Simulation summary

| formula | symmetry | system | method | remark | result |
|---|---|---|---|---|---|
| Pd2AgLi | Fm-3m | on the lattice of Pd2AgCu | LDA | doubtful | electronic density of states near the Fermi level (within about 0.2 eV) 0.356 states/eV per atom |
| LuTaO4 | Pc | - | PBEsol | - | directionally averaged hole effective mass (harmonic mean) 2.507 m₀ |
| LiCd$_5$O$_3$F$_5$ | R3m | -0.5% biaxial strain parallel to (0001) | PBEsol | - | m$_e$* 0.25 m₀ |
| BaSrCuO$_3$ | Imm2 | - | PBE | - | electronic density of states near the Fermi level (within about 0.2 eV) 0.112 states/eV per atom |